compound  space group  system  functional  remark  result  observed
CdS  F-43m, No. 216  under [110] uniaxial tensile stress  HSE06 on r²SCAN geometries  on a coarse k-mesh that may miss the band edges  Eg at the highest stress reached with r2SCAN 1.74 eV  -
AlAs  F-43m  in shear on (001) along [100], other stresses relaxed  HSE06 on r²SCAN geometries  on a coarse k-mesh that may miss the band edges  Eg at the highest stress reached with r2SCAN 0.00 eV  -
BN  P63mc, No. 186  wurtzite, (0001)[1-100] shear, all other stress components relaxed  DFT-r2SCAN  past the first instability in r2SCAN; on a coarse k-mesh that may miss the band edges  Eg at the highest stress reached with r2SCAN 3.27 eV  -
SiO2  P41212  α-cristobalite structure, in tension along [001], other stresses relaxed  HSE06 on r²SCAN geometries  past the first instability in r2SCAN; on a coarse k-mesh that may miss the band edges  Eg at the highest stress reached with r2SCAN 2.22 eV  -
BaSnO3  Pm-3m, No. 221  cubic perovskite, ideal tensile test along [100], cell free to relax under zero stress in the other components  DFT-r2SCAN  on a k-mesh that may miss the band edges  calculated E_gap (tensile strain = 0%) 1.52 eV; calculated E_gap (tensile strain = 1%) 1.44 eV; calculated E_gap (tensile strain = 2.5%) 1.33 eV; calculated E_gap (tensile strain = 5%) 1.16 eV  -
CdSe  P63mc  cleavage on the (10-10) plane, wurtzite structure, cut between atomic planes 2.50 Å apart, with Cd and Se outermost on both sides  DFT-r2SCAN  on a k-mesh that may miss the band edges  calculated band-gap energy at an unrelaxed cleavage opening of 0.15 Å 1.06 eV; calculated band-gap energy at an unrelaxed cleavage opening of 0.3 Å 1.04 eV; calculated band-gap energy at an unrelaxed cleavage opening of 0.45 Å 1.01 eV; calculated band-gap energy at an unrelaxed cleavage opening of 0.51 Å 0.99 eV; calculated band-gap energy at an unrelaxed cleavage opening of 0.6 Å 0.97 eV; calculated band-gap energy at an unrelaxed cleavage opening of 0.8 Å 0.93 eV  -
GaSb  F-43m, No. 216  under uniaxial strain perpendicular to (110), in-plane lattice parameters fixed  HSE06 on r²SCAN geometries  on a coarse k-mesh that may miss the band edges  Eg at the highest stress reached with r2SCAN 0.00 eV  -
PbSe  Fm-3m, No. 225  -  DFT-r2SCAN  on a k-mesh that may miss the band edges  calculated bandgap 0.67 eV  band gap = 0.27 eV (cubic, 300 K)
LiTaO3  R3c, No. 161  cleavage on the (01-12) plane, LiNbO3-type, cleaved between atomic layers 1.03 Å apart to give Li- and O-terminated surfaces  DFT-r2SCAN  on a k-mesh that may miss the band edges  calculated band-gap energy at an unrelaxed cleavage opening of 1.4 Å 1.47 eV; calculated band-gap energy at an unrelaxed cleavage opening of 1.9 Å 0.81 eV; calculated band-gap energy at an unrelaxed cleavage opening of 2.6 Å 0.19 eV; calculated band-gap energy at an unrelaxed cleavage opening of 3.6 Å 0.08 eV  -
BP  F-43m, No. 216  under (111)[-1-12] shear, all other stress components relaxed  DFT-r2SCAN  on a k-mesh that may miss the band edges  calculated Eg at 0% strain in shear 1.41 eV; calculated Eg at 1.4% strain in shear 1.30 eV; calculated Eg at 3.5% strain in shear 1.13 eV; calculated Eg at 7% strain in shear 0.83 eV; calculated Eg at 10.5% strain in shear 0.51 eV; calculated Eg at 14% strain in shear 0.14 eV  -
HfSe2  P-3m1  cleavage on the (10-10) plane, 1T polytype, cut between atomic planes 1.08 Å apart, with Se outermost on both sides  r²SCAN+rVV10  on a k-mesh that may miss the band edges  calculated band-gap energy at an unrelaxed cleavage opening of 0.15 Å 0.82 eV; calculated band-gap energy at an unrelaxed cleavage opening of 0.3 Å 0.81 eV; calculated band-gap energy at an unrelaxed cleavage opening of 0.45 Å 0.80 eV; calculated band-gap energy at an unrelaxed cleavage opening of 0.56 Å 0.81 eV; calculated band-gap energy at an unrelaxed cleavage opening of 0.6 Å 0.81 eV; calculated band-gap energy at an unrelaxed cleavage opening of 0.8 Å 0.80 eV  -
IrSi  Pnma, No. 62  free-standing 0.81 nm diameter [100] nanowire, Ir10Si10 per period, 20 atoms in total  PBEsol on rescaled r²SCAN geometries  partly reconstructed from the ideal cut  calculated bandgap 0.07 eV  -
InAs  F-43m  under a constant hydrostatic pressure of 8 GPa, in tension along [111], other stresses relaxed, stress and strain counted from the hydrostatic state  HSE06 on r²SCAN geometries  on a coarse k-mesh that may miss the band edges  Eg at the highest stress reached with r2SCAN 0.00 eV  -
Ge3N4  P63/m, No. 176  structure type β-Si3N4, tensile axis ∥ [10-10], other σij = 0  HSE06 on r²SCAN geometries  on a coarse k-mesh that may miss the band edges  Eg at the highest stress reached with r2SCAN 0.71 eV  -
CaO  Fm-3m, No. 225  under [100] uniaxial tensile stress  DFT-r2SCAN  past the first instability in r2SCAN; on a coarse k-mesh that may miss the band edges  Eg at the highest stress reached with r2SCAN 3.85 eV  -
KTaO3  Pm-3m, No. 221  cubic perovskite, ideal tensile test along [111], cell free to relax under zero stress in the other components  DFT-r2SCAN  run without spin, though a magnetic state lies lower at the highest stress; on a k-mesh that may miss the band edges; past the first instability in r2SCAN  calculated E_gap (tensile strain = 30%) 0.82 eV; calculated E_gap (tensile strain = 32.5%) 0.66 eV; calculated E_gap (tensile strain = 35%) 0.50 eV; calculated E_gap (tensile strain = 37.5%) 0.36 eV; calculated E_gap (tensile strain = 40%) 0.22 eV; calculated E_gap (tensile strain = 42.5%) 0.08 eV  -
BeO  P63mc, No. 186  wurtzite phase, under uniaxial tensile stress in the [0001] direction  HSE06 on r²SCAN geometries  on a coarse k-mesh that may miss the band edges  Eg at the highest stress reached with r2SCAN 8.21 eV  -
Pt2Al3  P-3m1  free-standing 0.75 nm diameter [10-10] nanowire, 20 atoms per repeat, as Al12Pt8  RPBE on rescaled r²SCAN geometries  partly reconstructed from the ideal cut; a lower structure may have been missed  calculated bandgap 0.08 eV  -
Ga2O3  R-3c  corundum-type structure, in shear on (0001) along [2-1-10], other stresses relaxed  HSE06 on r²SCAN geometries  on a coarse k-mesh that may miss the band edges  Eg at the highest stress reached with r2SCAN 4.23 eV  -
ZrO2  Pca21, No. 29  polar orthorhombic, axes b < c < a, uniaxial tension along [100], other stresses relaxed  DFT-r2SCAN  on a k-mesh that may miss the band edges  calculated E_gap (tensile strain = 5.3%) 4.52 eV; calculated E_gap (tensile strain = 5.6%) 4.58 eV; calculated E_gap (tensile strain = 6.2%) 4.98 eV; calculated E_gap (tensile strain = 7.5%) 4.95 eV  -
BAs  F-43m, No. 216  under uniaxial compression along [100], all other stress components relaxed  DFT-r2SCAN  on a k-mesh that may miss the band edges  calculated energy gap Eg when compressively strained by 22% 0.00 eV; calculated energy gap Eg when compressively strained by 24% 0.00 eV; calculated energy gap Eg when compressively strained by 26% 0.00 eV; calculated energy gap Eg when compressively strained by 28% 0.00 eV; calculated energy gap Eg when compressively strained by 30% 0.00 eV  -
AlSb  F-43m, No. 216  cleavage on the (111) plane, cleaved between atomic layers 2.67 Å apart, one surface Al-terminated and the other Sb-terminated  DFT-r2SCAN  on a k-mesh that may miss the band edges  calculated band-gap energy at an unrelaxed cleavage opening of 0.15 Å 1.53 eV; calculated band-gap energy at an unrelaxed cleavage opening of 0.3 Å 1.46 eV; calculated band-gap energy at an unrelaxed cleavage opening of 0.45 Å 1.35 eV; calculated band-gap energy at an unrelaxed cleavage opening of 0.6 Å 1.20 eV; calculated band-gap energy at an unrelaxed cleavage opening of 0.66 Å 1.13 eV; calculated band-gap energy at an unrelaxed cleavage opening of 0.8 Å 0.95 eV  -